Simulation summary

PBEsol run on CoLiNa2H6 (P-3m1, #164) (remark: without LO-TO splitting) finished: highest zone-center phonon frequency = 1822 cm-1
PET-OMAD-S (machine-learned potential) run on MgHf2C (Cmcm, #63) (remark: without LO-TO splitting) finished: highest zone-center phonon frequency = 608 cm-1
SevenNet-l3i5 (machine-learned potential) run on Ca3ZrTi2O9 (P-3m1) (remark: without LO-TO splitting) finished: highest zone-center phonon frequency = 890 cm-1
PET-OMat-S (machine-learned potential) run on Hf5Cd3 (P4/mmm) (remark: without LO-TO splitting) finished: highest zone-center phonon frequency = 153 cm-1
PBEsol run on PdSrS2O (Cmcm, #63) (remark: without LO-TO splitting) finished: highest zone-center phonon frequency = 521 cm-1
MACE-MPA-0 (machine-learned potential) run on Y4AgZn (P4/mmm) (remark: without LO-TO splitting) finished: highest zone-center phonon frequency = 134 cm-1
HSE06 run on AlGa (Cmcm), on the lattice of AlSb (remark: without LO-TO splitting) finished: highest zone-center phonon frequency = 202 cm-1
PET-MAD-S 1.6+D3(BJ) (machine-learned potential) run on Sn3GeS4Se4 (P2/m, #10) (remark: without LO-TO splitting) finished: highest zone-center phonon frequency = 334 cm-1
SevenNet-0 (machine-learned potential) run on AgNaS (Cmme, #67) (remark: without LO-TO splitting) finished: highest zone-center phonon frequency = 290 cm-1
PBEsol run on MoInNaF6 (P312, #149) (remark: without LO-TO splitting) finished: highest zone-center phonon frequency = 554 cm-1
EAM (force field) run on Ta3MoCo3Al (P-6m2) (remark: doubtful: it relaxed to a cell whose proportions differ from the given one's by over 8%; without LO-TO splitting) finished: highest zone-center phonon frequency = 309 cm-1
MACE-MPA-0 (machine-learned potential) run on In2Ni2Mg3 (R-3m, #166) (remark: without LO-TO splitting) finished: highest zone-center phonon frequency = 280 cm-1
EAM (force field) run on Fe2Pt3Co7 (C2/m) (remark: without LO-TO splitting) finished: highest zone-center phonon frequency = 276 cm-1
SevenNet-l3i5 (machine-learned potential) run on CuMoO4 (P2/c) (remark: without LO-TO splitting) finished: highest zone-center phonon frequency = 747 cm-1
SevenNet-0+D3(BJ) (machine-learned potential) run on C5H5NO3 (Pnma), at 1 GPa (remark: without LO-TO splitting) finished: highest zone-center phonon frequency = 3284 cm-1
PET-OMat-S (machine-learned potential) run on Fe2MoTiAs4 (Pm, #6) (remark: without LO-TO splitting) finished: highest zone-center phonon frequency = 310 cm-1
LDA run on In2ZrC (P63/mmc) (remark: without LO-TO splitting) finished: highest zone-center phonon frequency = 397 cm-1
PBEsol run on SnSi8C (R3m, #160) (remark: without LO-TO splitting) finished: highest zone-center phonon frequency = 719 cm-1
MACE-MPA-0 (machine-learned potential) run on AlV2TiC2 (P6_3/mmc, #194) (remark: without LO-TO splitting) finished: highest zone-center phonon frequency = 644 cm-1
Stillinger-Weber (force field) run on ZnCd3S2Te2 (Pm, #6) (remark: without LO-TO splitting) finished: highest zone-center phonon frequency = 397 cm-1
PBEsol run on Y2ZnGeN4 (I-42m, #121) (remark: without LO-TO splitting) finished: highest zone-center phonon frequency = 669 cm-1
SevenNet-0+D3(BJ) (machine-learned potential) run on CdSnO3 (R-3c) (remark: without LO-TO splitting) finished: highest zone-center phonon frequency = 689 cm-1
PBEsol run on AgRbSiBr6 (P312, #149) (remark: without LO-TO splitting) finished: highest zone-center phonon frequency = 334 cm-1
r2SCAN run on Cd2UO5 (C2/c, #15), biaxial ε∥ = +2%, (001) plane (remark: without LO-TO splitting) finished: highest zone-center phonon frequency = 709 cm-1